DFT results

TASK on r²SCAN+rVV10 geometries gives a short-circuited TiN(111)/ZrO2(001)/TiN(111) capacitor with a polar Pca2_1 film and Ti-terminated electrodes (8 cation planes thick, rock-salt TiN strained to fit the film, abrupt single-domain model, polarization counted from cubic fluorite, with 1/2 N added for each outermost cation at its top interface, polarized away from the top interface) (remark: the same calculation in HSE06 missed its lab check; a band edge is near the Fermi level in r2SCAN+rVV10, so carriers may spill into the film; electrons in the film probably pin an interface's barrier) an n-type Schottky barrier with polarisation pointing away from the interface of 1.12 eV, an E_C − E_F at the interface that the polarisation points towards of 0.20 eV, a hole injection barrier at the electrode from which the polarization points away of 4.01 eV and a hole SBH at the interface on the head side of the polarization vector of 4.94 eV.

spin-polarized r²SCAN+rVV10 on geometries relaxed without spin predicts that a short-circuited TiN(111)/Hf0.5Zr0.5O2(001)/TiN(111) capacitor with a polar Pca2_1 film and Ti-terminated electrodes (8 cation planes thick, ordered alloy, rock-salt TiN strained to fit the film, single domain, polarization counted from cubic fluorite, with Ge in place of all the outermost cations at its top interface, polarized toward the top interface) (remark: the same calculation in HSE06 missed its lab check; an interface reacted) has an n-type Schottky barrier with polarisation pointing away from the interface of 1.02 eV, an E_C − E_F at the interface that the polarisation points towards of 1.71 eV, a hole injection barrier at the electrode from which the polarization points away of 3.63 eV and a hole SBH at the interface on the head side of the polarization vector of 2.93 eV.

spin-polarized r²SCAN+rVV10 on geometries relaxed without spin predicts that a metal-ferroelectric-metal stack of (001)-oriented P4mm PbZr0.5Ti0.5O3 and Pd(001) electrodes at zero bias (17 cation monolayers, PbO-terminated, ordered alloy, fcc Pd electrodes pseudomorphically strained to the film, single domain) (remark: the same calculation in HSE06 missed its lab check; an interface reacted) has an n-type Schottky barrier with polarisation pointing away from the interface of 1.79 eV, an E_C − E_F at the interface that the polarisation points towards of 2.02 eV, a hole injection barrier at the electrode from which the polarization points away of 1.00 eV and a hole SBH at the interface on the head side of the polarization vector of 0.78 eV.

PBEsol with a finer k-mesh on r²SCAN+rVV10 geometries gives a metal-ferroelectric-metal stack of (001)-oriented P4mm KNbO3 and V(001) electrodes at zero bias (16 cation planes thick, ending in NbO2 below and KO above, bcc V strained to fit the film, abrupt single-domain model, polarized away from the top interface) (remark: the same calculation in HSE06 missed its lab check; the electrode is strained by up to 5.8%; sensitive to the k-mesh; carriers spilled into the film in r2SCAN+rVV10, so barriers and fields reflect a pinned band edge, not the interface) an n-type Schottky barrier with polarisation pointing away from the interface of -0.30 eV, an E_C − E_F at the interface that the polarisation points towards of -0.14 eV, a hole injection barrier at the electrode from which the polarization points away of 1.85 eV and a hole SBH at the interface on the head side of the polarization vector of 1.69 eV.

HSE06 band edges on the r²SCAN+rVV10 line-up gives a parallel-plate capacitor of wurtzite-type Al0.67Sc0.33N(0001) with both Nb(111) plates grounded (monodomain layer 8 cation planes thick, lower-fraction cation ordered into zigzag chains, abrupt junctions, bcc Nb strained to be commensurate with the layer) (remark: this method missed its lab check; the electrode is strained by up to 5.3%) an n-type Schottky barrier with polarisation pointing away from the interface of 1.42 eV, an E_C − E_F at the interface that the polarisation points towards of 1.22 eV, a hole injection barrier at the electrode from which the polarization points away of 2.77 eV and a hole SBH at the interface on the head side of the polarization vector of 2.98 eV.

LDA on r²SCAN+rVV10 geometries gives a shorted capacitor of polar (Pca21) Hf0.5Zr0.5O2 (001) between O-ended RuO2(100) electrodes (8 cation planes thick, ordered alloy, rutile RuO2 strained to fit the film, abrupt single-domain model, polarization counted from cubic fluorite, with 1/2 N added for each outermost cation at its top interface, polarized toward the top interface) (remark: the same calculation in HSE06 missed its lab check; sensitive to spin) an n-type Schottky barrier with polarisation pointing away from the interface of 3.16 eV, an E_C − E_F at the interface that the polarisation points towards of 2.85 eV, a hole injection barrier at the electrode from which the polarization points away of 0.89 eV and a hole SBH at the interface on the head side of the polarization vector of 1.19 eV.

LDA on r²SCAN+rVV10 geometries predicts that a parallel-plate capacitor of wurtzite-type Al0.67Sc0.33N(0001) with both Mo(110) plates grounded (8 cation planes thick, ordered alloy with zigzag chains of the rarer cation, bcc Mo strained to fit the film, abrupt single-domain model, with 1/3 H added for each outermost cation at its top interface, polarized away from the top interface) (remark: the same calculation in HSE06 missed its lab check) has an n-type Schottky barrier with polarisation pointing away from the interface of 0.82 eV, an E_C − E_F at the interface that the polarisation points towards of 1.10 eV, a hole injection barrier at the electrode from which the polarization points away of 1.96 eV and a hole SBH at the interface on the head side of the polarization vector of 1.68 eV.

HSE06 band edges on the r²SCAN+rVV10 line-up predicts that a shorted capacitor of polar (Pca21) Hf0.5Zr0.5O2 (001) between Mo(110) electrodes (8 cation planes thick, ordered alloy, bcc Mo strained to fit the film, abrupt single-domain model, polarization counted from cubic fluorite, with Al in place of the metal of the electrode's first plane at its top interface, polarized toward the top interface) (remark: this method missed its lab check) has an n-type Schottky barrier with polarisation pointing away from the interface of 1.86 eV, an E_C − E_F at the interface that the polarisation points towards of 0.94 eV, a hole injection barrier at the electrode from which the polarization points away of 3.88 eV and a hole SBH at the interface on the head side of the polarization vector of 4.80 eV.